Computed values

| formula | system | theory | remark | result |
|---|---|---|---|---|
| clean (110) surface of In₀.₅Ga₀.₅As | O atom (in OH; bonded to H, and to Ga of the surface; accepting an H bond from O) of reacted H2O2 (split into OH (on As) and OH (on Ga)), adsorbed at a surface density of 0.69 × 10¹⁴ per cm² | HSE06 ΔSCF on r²SCAN+rVV10 geometries | its lab check passed, but had no case like this; the alloy is an ordered stand-in; other products may be lower | BE(O 1s) relative to E_vac of the surface prior to adsorption (single-line experimental calibration) 535.55 eV |
| bare, unpassivated amorphous Al₂O₃ | surface O atom (bonded to 2 Al; 3.7 Å below the adsorbate-free surface's top heavy atom) beside reacted EtOH (split into C2H5O (on Al) and H (on O)), adsorbed at a surface density of 0.90 × 10¹⁴ per cm² | PBEsol ΔSCF on r²SCAN+rVV10 geometries | one small patch, and a learned potential made the glass; other products may be lower | BE(O 1s) relative to E_vac of the surface prior to adsorption (single-line experimental calibration) 535.60 eV; O 1s chemical shift referenced to the substrate's own O 1s line -1.29 eV |
| monoclinic ZrO2(010) between TiN(001) electrodes with 5.5 more O per nm² | O atom (bonded to 2 Zr at 1.98 to 2.39 Å and 1 Ti at 1.99 Å; 2.7 Å from the defect's centre; 2.1 Å into the monoclinic ZrO2(010) from the electrode's outer plane) at Cl on N's site (in the electrode's outer plane) in a stack | r²SCAN ΔSCF | atoms' shifts narrowly missed their lab check; one small model of the interface; the oxide's binding energies are probably too high | O 1s BE (vs. EF, calibrated to one measured line) 529.76 eV |
| bare bixbyite In2O3(111) | surface O atom (bonded to 3 In, and to C of the adsorbate; 0.2 Å above the adsorbate-free surface's top heavy atom) beside intact adsorbed hexafluoroacetylacetone (enol), coverage 0.56 per nm² | r²SCAN ΔSCF on r²SCAN+rVV10 geometries | its lab check passed, but had no case like this | BE(O 1s) relative to E_vac of the surface prior to adsorption (single-line experimental calibration) 536.53 eV; O 1s chemical shift referenced to the substrate's own O 1s line 1.59 eV; O 1s BE shift from the substrate line (initial-state part only) 0.82 eV; screening component of the substrate-referenced oxygen 1s binding-energy shift 0.77 eV |
| hydroxylated m-HfO₂(-111) surface with terminal OH, bridging OH and H₂O coverages of 2.3, 2.3 and 2.3 nm⁻² | surface O atom (bonded to O and 3 Hf; 2.5 Å below the adsorbate-free surface's top heavy atom; one of 2 alike) beside reacted XeF2 (split into Xe (with no bond to the surface) and 2 × F (on Hf)), adsorbed at a surface density of 0.76 × 10¹⁴ per cm² | PBEsol ΔSCF on r²SCAN+rVV10 geometries | its lab check passed, but had no case like this; other products may be lower; less sure, as electrons probably drifted into a level that the hole pulls down | BE(O 1s) relative to E_vac of the surface prior to adsorption (single-line experimental calibration) 537.16 eV; O 1s chemical shift referenced to the substrate's own O 1s line 2.27 eV |
| hydroxylated w-ZnO(10-10), 3.0 OH_t + 3.0 OH_b + 3.0 H₂O per nm² | surface O atom (bonded to H and 3 Zn; donating an H bond to O; 1.6 Å below the adsorbate-free surface's top heavy atom) beside reacted EtSH (split into C2H5S (on Zn) and H2O (with OH from the slab, with no bond to the surface)), adsorbed at a surface density of 0.75 × 10¹⁴ per cm² | PBEsol ΔSCF on r²SCAN+rVV10 geometries | its lab check passed, but had no case like this; other products may be lower | BE(O 1s) relative to E_vac of the surface prior to adsorption (single-line experimental calibration) 536.49 eV; O 1s chemical shift referenced to the substrate's own O 1s line 1.44 eV |
| Cl/Si(111) (1 ML, one Cl on each top Si) | O atom (in C4H10AlO; bonded to C and Al) of reacted AlMe2(OiPr) (split into C4H10AlClO (with Cl from the slab, with no bond to the surface) and CH3 (on Si)), adsorbed at a surface density of 0.87 × 10¹⁴ per cm² | HSE06 ΔSCF on r²SCAN+rVV10 geometries | its lab check passed, but had no case like this; other products may be lower | BE(O 1s) relative to E_vac of the surface prior to adsorption (single-line experimental calibration) 536.29 eV |
| Pt(111) (clean surface) | O atom (bonded to 3 Pt of the surface) of the adsorbed product of the step OH* → O* + H* (earlier: OH is adsorbed alone), adsorbed at a surface density of 0.94 × 10¹⁴ per cm² | r²SCAN ΔSCF on r²SCAN+rVV10 geometries | the program warned about the relaxation's electronic state; the product may have lower forms | O 1s binding energy (referenced to the Fermi level, calibrated to one measured line) 529.90 eV |
| hydroxylated anatase TiO2(001), with 4.7 terminal OH per nm² | surface O atom (bonded to 2 H and Ti; donating 2 H bonds to O; 0.3 Å above the adsorbate-free surface's top heavy atom) beside reacted HF (split into F (on Ti) and H (on O)), coverage 0.78 per nm² | r²SCAN ΔSCF on r²SCAN+rVV10 geometries | its lab check passed, but had no case like this; the real surface's full reconstruction is left out; other products may be lower | BE(O 1s) relative to E_vac of the surface prior to adsorption (single-line experimental calibration) 539.02 eV; O 1s chemical shift referenced to the substrate's own O 1s line 3.37 eV; O 1s BE shift from the substrate line (initial-state part only) 1.04 eV; screening component of the substrate-referenced oxygen 1s binding-energy shift 2.33 eV |
| hydroxylated monoclinic ZrO₂ (-111) facet with 4.5 μ-OH groups per nm² | surface O atom (bonded to 3 Zr, and to Ti of the adsorbate; 0.7 Å below the adsorbate-free surface's top heavy atom) beside intact adsorbed TiCl4, adsorbed at a surface density of 0.75 × 10¹⁴ per cm² | HSE06 ΔSCF on r²SCAN+rVV10 geometries | its lab check passed, but had no case like this; a bond of the surface opens | BE(O 1s) relative to E_vac of the surface prior to adsorption (single-line experimental calibration) 535.05 eV; O 1s chemical shift referenced to the substrate's own O 1s line 0.41 eV |
| (101) face of alpha-cristobalite SiO₂ carrying 4.9 hydroxyls per square nanometre as single silanols | surface O atom (bonded to Si, and to Si of the adsorbate; 0.3 Å below the adsorbate-free surface's top heavy atom) beside the adsorbed product of the step O-SiH2Me* + O3 → O-SiHMe(OOOH)* (earlier: SiH3Me binds at O-H and loses H as H2), adsorbed at a surface density of 0.61 × 10¹⁴ per cm² | PBEsol ΔSCF on r²SCAN+rVV10 geometries | its lab check passed, but had no case like this; the product may have lower forms | BE(O 1s) relative to E_vac of the surface prior to adsorption (single-line experimental calibration) 537.83 eV; O 1s chemical shift referenced to the substrate's own O 1s line -0.11 eV |
| W(110) surface with a 1/2 ML (2×1) oxygen overlayer in threefold sites | O atom (in O2Ru; bonded to Ru, and to 3 W of the surface) of reacted RuO4 (split into O2Ru (on W) and 2 × O (on W)), adsorbed at a surface density of 0.88 × 10¹⁴ per cm² | r²SCAN ΔSCF on r²SCAN+rVV10 geometries | its lab check passed, but had no case like this; other products may be lower | O 1s binding energy (referenced to the Fermi level, calibrated to one measured line) 530.60 eV |
| TiN(111) with a complete NH monolayer at the would-be N positions | O atom (bonded to Ti of the surface; accepting an H bond from N) of reacted O3 (split into HO2 (with H from the slab, on Ti) and O (on Ti)), adsorbed at a surface density of 1.08 × 10¹⁴ per cm² | r²SCAN ΔSCF on r²SCAN+rVV10 geometries | its lab check passed, but had no case like this; an idealized termination; other products may be lower | O 1s binding energy (referenced to the Fermi level, calibrated to one measured line) 528.70 eV |
| hydroxylated (0001) surface of hexagonal La₂O₃ with 10.0 OH groups per nm² | O atom (in AlClHO; bonded to H and Al; accepting an H bond from O) of the adsorbed product of the step O-AlMeCl* + H2O → O-AlCl(OH)* + CH4 (earlier: AlMe2Cl monomer binds at O-H and loses Me as CH4), adsorbed at a surface density of 0.83 × 10¹⁴ per cm² | HSE06 ΔSCF on r²SCAN+rVV10 geometries | its lab check passed, but had no case like this; one of several forms of this termination; the surface is metastable, as it has a lower form; the product may have lower forms; a little less sure, as it converged slowly | BE(O 1s) relative to E_vac of the surface prior to adsorption (single-line experimental calibration) 535.57 eV |
| clean β-Ga₂O₃(010) surface | O atom (bonded to C, and to Ga of the surface; accepting an H bond from O) of intact adsorbed hexafluoroacetylacetone (enol), adsorbed at a surface density of 0.73 × 10¹⁴ per cm² | r²SCAN ΔSCF on r²SCAN+rVV10 geometries | its lab check passed, but had no case like this; the surface is metastable, as it has a lower form; at best metastable, as a reacted form is lower; a bond of the surface opens | BE(O 1s) relative to E_vac of the surface prior to adsorption (single-line experimental calibration) 538.35 eV; O 1s chemical shift referenced to the substrate's own O 1s line 2.01 eV; O 1s BE shift from the substrate line (initial-state part only) 1.40 eV; screening component of the substrate-referenced oxygen 1s binding-energy shift 0.61 eV |
| Cu(111) (clean surface) | O atom (bonded to C; one of 2 alike) of intact adsorbed RuCpEt(CO)2, adsorbed at a surface density of 1.14 × 10¹⁴ per cm² | r²SCAN ΔSCF on r²SCAN+rVV10 geometries | its lab check passed, but had no case like this | O 1s binding energy (referenced to the Fermi level, calibrated to one measured line) 531.71 eV |
| Si₀.₅Ge₀.₅(100) with Si–OH and Ge–H on every dimer, alternating sides along the dimer row | surface O atom (bonded to Si, and to Zn of the adsorbate; level with the adsorbate-free surface's top heavy atom) beside the adsorbed product of the step O-H* + ZnEt2 → O-ZnEt* + C2H6, adsorbed at a surface density of 0.82 × 10¹⁴ per cm² | PBEsol ΔSCF on r²SCAN+rVV10 geometries | its lab check passed, but had no case like this; one random arrangement of the alloy; the product may have lower forms | BE(O 1s) relative to E_vac of the surface prior to adsorption (single-line experimental calibration) 535.11 eV |
| O(2×2)/Ru(0001) surface with hcp-site O at 1/4 ML coverage | surface O atom (bonded to Ru, and to Ti of the adsorbate; 0.8 Å above the adsorbate-free surface's top heavy atom) beside reacted TiBr4 (split into Br3Ti (on O and Ru) and Br (on Ru)), adsorbed at a surface density of 0.99 × 10¹⁴ per cm² | RPBE ΔSCF on r²SCAN+rVV10 geometries | its lab check passed, but had no case like this; other products may be lower | O 1s binding energy (referenced to the Fermi level, calibrated to one measured line) 529.74 eV |
| bare GaN(10-10) | O atom (bonded to C and Al, and to Ga of the surface) of intact adsorbed AlMe2(OiPr), coverage 1.01 per nm² | r²SCAN ΔSCF on r²SCAN+rVV10 geometries | its lab check passed, but had no case like this; at best metastable, as a reacted form is lower | BE(O 1s) relative to E_vac of the surface prior to adsorption (single-line experimental calibration) 536.73 eV |
| monoclinic HfO₂(010) sandwiched between W(110) electrodes with 5.6 additional O atoms/nm² | O atom (bonded to 1 W at 1.99 Å and 2 Hf at 2.09 to 2.14 Å; 2.2 Å from the defect's centre; 2.1 Å into the monoclinic HfO2(010) from the electrode's outer plane) at an O vacancy (1.8 Å into the monoclinic HfO2(010) from the electrode's outer plane) in a stack | PBEsol ΔSCF on r²SCAN geometries | atoms' shifts narrowly missed their lab check; one small model of the interface; the oxide's binding energies are probably too high | O 1s BE (vs. EF, calibrated to one measured line) 530.57 eV |
| bare InAs(110) | O atom (in CH3O; bonded to C, and to In of the surface) of the adsorbed product of the step MeOH → OMe* + H* (MeOH dissociates at a bond to H), coverage 0.64 per nm² | PBEsol ΔSCF on r²SCAN+rVV10 geometries | its lab check passed, but had no case like this; the product may have lower forms | BE(O 1s) relative to E_vac of the surface prior to adsorption (single-line experimental calibration) 534.60 eV |
| clean (10-10) surface of AlN | O atom (in C12H10Co2O6; bonded to C, and to Al of the surface; O-C 1.28 Å, O-surface Al 1.88 Å; one of 3 alike) of reacted dicobalt hexacarbonyl tert-butylacetylene (rearranged), adsorbed at a surface density of 0.59 × 10¹⁴ per cm² | PBEsol ΔSCF on r²SCAN+rVV10 geometries | its lab check passed, but had no case like this; other products may be lower | BE(O 1s) relative to E_vac of the surface prior to adsorption (single-line experimental calibration) 537.05 eV |
| clean Ge(100)-p(2×2) surface with asymmetric dimers | O atom (bonded to 2 Ge of the surface) of adsorbed atomic O, adsorbed at a surface density of 0.78 × 10¹⁴ per cm² | r²SCAN ΔSCF on r²SCAN+rVV10 geometries | a bond of the surface opens | BE(O 1s) relative to E_vac of the surface prior to adsorption (single-line experimental calibration) 534.75 eV |
| amorphous Si₂N₂O with surface densities of 1.7 NH₂, 3.4 OH and 3.4 NH per nm² | O atom (bonded to C, and to Si of the surface; accepting an H bond from O) of intact adsorbed acetone, adsorbed at a surface density of 0.85 × 10¹⁴ per cm² | HSE06 ΔSCF on r²SCAN+rVV10 geometries | its lab check passed, but had no case like this; one small patch, and a learned potential made the glass; the surface is metastable, as it has a lower form | BE(O 1s) relative to E_vac of the surface prior to adsorption (single-line experimental calibration) 536.87 eV; O 1s chemical shift referenced to the substrate's own O 1s line 0.55 eV |